| Formula | Symmetry | Case | Functional | Remark | Result |
|---|---|---|---|---|---|
| non-crystalline Ga2O3 | - | Ga atom (bonded to 4 O at 1.82 to 1.88 Å), quenched structure 8, no defects | r²SCAN with semicore states | such values missed their lab check; a learned potential made the glass | ⁷¹Ga C_Q 13.2 MHz |
| HfS2(P-3m1):Re_Hf 11.1%, 1.7×10²¹ cm⁻³ | - | bulk layered structure, periodically repeated neutral impurities, r2SCAN+rVV10 lattice of the pure host, spin-orbit coupling not included | LAK on r²SCAN+rVV10 geometries | not checked against measurements | mean position of the majority-spin Re d level within the valence band, referenced to Ev -0.24 eV; bottom of the majority-spin Re d level in the valence band (above the valence band edge) -0.54 eV; top of the majority-spin Re-d-derived valence-band states above the valence band maximum 0.01 eV; filling of the majority-spin Re d level in the valence band 100 %; share on Re of the majority-spin Re d level in the valence band 40 % |
| the reaction AlI2* → AlI* + I* on Al-terminated NiAl(100) | - | - | harmonic transition-state theory on optB88-vdW//rev-vdW-DF2 | the same calculation in rev-vdW-DF2 missed its lab check on barriers | log₁₀(k_−1/s⁻¹), reverse step, per site with θ = 1 for each reacting adsorbate, T = 300 °C 6.6 |
| gaseous silicon tetrabromide (SiBr4) | - | Br atom (bonded to Si; one of 4 alike), molecule in vacuo | all-electron r²SCAN ΔSCF on r²SCAN+rVV10 geometries | - | Br 3d5/2 XPS chemical shift referenced to the Br atom bonded to H in the free HBr molecule -0.77 eV |
| amorphous 2:1:3 indium-gallium-zinc oxide | - | O atom (bonded to 2 In and 1 Zn; to 3 In and 1 Zn without the defect; 1.62 Å from the defect) at interstitial H (charge -1; as a hydroxyl; nearest metals Zn at 2.6 Å, Zn at 2.6 Å, In at 2.6 Å, In at 2.8 Å and In at 2.8 Å) | LAK on r²SCAN geometries | such values missed their lab check; a learned potential made the glass; it may ionize in a larger cell; metals trap two of the electrons, and in HSE06 such forms are almost never as stable as charge +1; includes a lasting rearrangement of the glass | oxygen-17 quadrupolar coupling C_Q 3.25 MHz |
| the reaction CCHCHC* → 2 CHC* on Ir(100) | - | - | harmonic transition-state theory on rev-vdW-DF2 | this method missed its lab check on barriers | 200 °C forward rate constant, log10(k/s⁻¹) 0.1; 300 °C forward rate constant, log10(k/s⁻¹) 2.4; 400 °C forward rate constant, log10(k/s⁻¹) 4.0; log₁₀(k_−1/s⁻¹), reverse step, per site with θ = 1 for each reacting adsorbate, T = 300 °C -1.2 |
| free-standing (100) slab of polar orthorhombic (Pca21) ZrO2 with 6 cation layers | - | 1×2 surface cell, polar axis c, bare, 1 Nb and 1 N replacing Zr and O respectively per 51 Å² cell, dopants in the outermost cation layer | one-shot HSE06 on r²SCAN+rVV10 orbitals and geometries | not checked against measurements | energy of solution of Nb from monoclinic NbON, releasing monoclinic ZrO2 -0.192 eV per Nb |
| cleavage of the Y–O bond by H3PO4 in water for the Y(OH)2(H2O)-OY(OH)2(H2O) cluster model of Y2O3 | - | 3 extra explicit H2O, [etchant] = 1 M, incoming ligand coordinates to the metal first | ωB97M-V/SMD//B3LYP-D4 | this method missed its lab check; includes the metal's uptake of water; the metal may hold too few waters; forms with a further bridge, which can be much lower, were left out | Gibbs free energy of association of the separated reactants into the reactant complex at 25 °C -139.6 kJ mol⁻¹; first transition-state free energy referenced to the reactants at infinite separation (yttrium–oxygen bond formation, 25 °C) -131.6 kJ mol⁻¹; relative free energy ΔG of IM1 at 25 °C (bond still intact, new ligand other than water at the metal centre, separated reactants taken as zero) -175.8 kJ mol⁻¹; Gibbs energy ΔG of the post-reactive complex relative to the reactants at infinite separation (25 °C) -145.5 kJ mol⁻¹ |
| reaction SiH2I2* → SiH2I* + I* on Si-terminated NiSi2(111) precovered with 5.2 CH2CHCH2 per nm² | - | A = 1.15 nm² | harmonic transition-state theory on RPBE//rev-vdW-DF2 | the layer has a lower arrangement that the search missed; the barrier may be too high, as the path starts above the reactants' lowest state; the surface itself rearranges; the layer rearranges into a higher form than its reference, and a lower one may exist; the search may have missed a lower arrangement of the layer; only an estimate, as no saddle converged | log10 of the reactive sticking probability at 300 °C, assuming no blocking by the layer -30.6 |
| zinc-blende InP | - | Pt interstitial defect, BTE-RTA at 300 K, neutral defect density of 1e20 cm^-3 | PBEsol (partly with r²SCAN force constants) + T-matrix and Boltzmann transport | the same calculation in r2SCAN missed its lab check; from a small supercell, whose images affect the defect strongly; rough, as an atom is too loosely held to be harmonic | frequency below which phonons carry 50% of the heat 1.4 THz; MFP at the 50% point of the phonon thermal conductivity accumulation function 82 nm |
| rutile SnO2 | P42/mnm | Ga on Sn's site next to Zn on Sn's site, charge -2, spin 1/2, about Cs symmetry, nucleus: Sn with 6 O at 2.01 to 2.09 Å, 4.74 Å from the atom with the most spin | hybrid DFT (HSE06) | the isotropic part lacks core polarization | isotropic component of the tin-119 hyperfine tensor 18.3 MHz; anisotropic part (A∥ − a)/2 of the ¹¹⁹Sn hyperfine interaction 0.43 MHz |
| Ge(100)(2×1)-H (one H atop each dimer atom) with 6.3 F per nm² substituted for H | - | removal of one surface atom as GeF2(g), cell area 1.28 nm² | r²SCAN+rVV10 | not checked against measurements; an upper bound | E_removal (easiest site found, any ligands from the surface) 2.93 eV |
| amorphous SiO2 surface with an OH density of 4.1 nm⁻² | - | etch step (*O)SiF3 + HF(g) + H2O(g) → *OH + H2O(g) + SiF4(g) (HF breaking the last Si-O back bond, with H2O as the proton's relay; once the site has reacted with 2 HF), site with one Si atom initially bonded to three F (1.57, 1.57, 1.57 Å) and one O (1.59 Å), 1.45 nm² surface cell | RPBE//r²SCAN+rVV10 | r2SCAN+rVV10 missed its lab check on barriers; one patch of a glass that a learned potential made; one site of one small amorphous model; the surface is metastable, as it has a lower form | ΔE‡ relative to the adsorbed state 0.86 eV; transition-state energy vs. reactants at infinite separation -0.01 eV; reverse barrier height referenced to the adsorbed products 0.53 eV |
| clean (-111) surface of HfO2 in the monoclinic phase | - | band of the symmetric N-C stretch of CH3 bonded to N (one mode per cell) at the reacting site after the step SiMe3(NMe2) → SiMe3* + NMe2*, simulation cell of 1.3 nm² | r²SCAN+rVV10 | the product may have lower forms | mean bond length ⟨r⟩ of the stretching bonds 1.477 angstrom; longitudinal interatomic force constant (Cartesian IFC) of the bond 16.5 eV/Å² |
| V_N + 2H defect close to the interface of Si3N4 on the polar faces of GaN | - | in the GaN, 1.4 Å away from interface 1 with Si3N4, gallium face (0001) | hybrid DFT (HSE06) | one site in one model; shallow levels aren't counted; the passivant doesn't stay bonded at the defect; its depth differs with its charge | thermodynamically stable charge state for EF at the GaN valence band maximum 3 e; charge state with the lowest formation energy for EF at the CBM of GaN 1 e |
| corundum (Al2O3) | - | pair made of Mg replacing Al and Y replacing Al, charge 0, spin 1/2, about C1 symmetry, nucleus: Y with 8 O at 2.07 to 3.05 Å, part of the defect, 4.12 Å from the atom with the most spin | hybrid DFT (HSE06) | the isotropic part lacks core polarization | ⁸⁹Y Fermi contact coupling a_iso -14.2 MHz; Y-89 axial HFCC b (A∥ = a_iso + 2b) -4.55 MHz |
| bare GaAs(110) | - | etch step *GaF2 + HF(g) → *GaF2-F + H (on 1 As), where F is shared with Ga (HF splitting its H-F bond; once the site has reacted with 2 HF), 1.35 nm² cell | RPBE//r²SCAN+rVV10 | not checked against measurements | E_ads = E(surface + reactant) − E(surface) − E(reactant) -0.32 eV; E_rxn (product minus isolated reactants) -0.33 eV |
| a-GaZnO (Ga:Zn = 1:1) | - | Ga atom (bonded to 4 O; 3.85 Å from the defect) at an O vacancy holding two H (charge +2; as one H on metal and a hydroxyl; the missing O was bonded to 2 Ga and 1 Zn; nearest metals Ga at 1.7 Å, Ga at 1.9 Å, Zn at 2.3 Å, Zn at 2.7 Å and Ga at 3.4 Å) | DFT (r2SCAN) | not checked against measurements; a learned potential made the glass; without the cell's charged background, about 0.2 eV higher per unit of positive charge; with the core hole its sign may differ | initial-state Ga 1s core-level shift (CLS) from the mean Ga binding energy in the defect-free film -0.11 eV; Ga 1s binding energy shift without final-state effects, relative to the same atom in the absence of the defect 0.15 eV |
| first transition state in the aqueous cleavage of the Ge-O bond of Ge(OH)3-OSiH3 (a cluster model of SiGe's oxide) by HF2⁻ | - | 2 further explicit waters, etchant at 1 mol/L, associative path; at this point: Ge-F forms | ωB97M-V/SMD//B3LYP-D4 | - | Wiberg bond index (WBI) for the Ge-O bond to the departing group 0.68; IAO partial charge of the central Ge 1.75 e; q_IAO(leaving O) -1.00 e; Ge-F Wiberg bond order (forming bond) 0.16 |
| Ge at the Σ5 (210)[001] symmetric tilt grain boundary in fcc Rh | - | one solute atom per 0.81 nm² | DFT (r2SCAN) | only its sign was checked against measurements; the host has moments that may be an artifact | Rice-Wang change in work of separation per solute atom, solute left in its as-cleaved position (negative if embrittling) -0.80 eV; change in the Griffith work of interfacial separation due to the solute (solute left at the site where cleavage finds it) -0.16 J/m^2 |
| Al8SbAs7 | F-43m | H on Sb's site, an ordered alloy | r²SCAN with HSE06 band edges | such peaks were too low in GaN | Eem (radiative e⁻ capture, initial charge +2) 0.40 eV |
| bare, distorted (100) surface of cubic TaN | - | surface N atom (bonded to 5 Ta, and to Ti of the adsorbate; 0.6 Å below the adsorbate-free surface's top heavy atom) beside intact adsorbed Ti(OiPr)4, coverage = 0.65/nm2 | r²SCAN+rVV10 | the thin slab distorts; the surface is metastable, as it has a lower form | shortest N-Ta bond distance 2.16 angstrom; longest N–Ta bond length 2.24 angstrom; interatomic distance of the N-Ti bond (substrate to adsorbate) 2.00 angstrom |
| amorphous Ga-Zn oxide (Ga:Zn = 2:1) | - | O atom (of a hydroxyl; neighbours Ga at 1.93 Å (which has 5 O), Zn at 2.08 Å (5 O), Zn at 2.16 Å (5 O); H at 0.973 Å; 0.97 Å from the defect) at interstitial H (charge +1; as a hydroxyl; nearest metals Zn at 2.4 Å, Ga at 2.4 Å, Ga at 2.5 Å, Zn at 2.6 Å and Ga at 2.7 Å) | LAK with a full core hole on r²SCAN geometries | such values missed their lab check; a learned potential made the glass | shift in the O K-edge absorption threshold with respect to the same atom without the defect 2.23 eV; centre-of-gravity shift of the O K-edge absorption spectrum with respect to the same atom in the defect-free cell 0.69 eV |
| an O vacancy with added H near the interface of orthorhombic Hf0.5Zr0.5O2(100) on amorphous SiO2 | - | 5.9 Å into the orthorhombic Hf0.5Zr0.5O2 from interface 1 | hybrid DFT (HSE06) | one site in one model; a metastable level; the passivant doesn't stay bonded at the defect; a nearby site is lower; a lower state of another sort isn't counted; its depth differs with its charge; this method missed its lab check | trap energy above the o-Hf0.5Zr0.5O2 valence band maximum, +3/+2 transition 3.60 eV |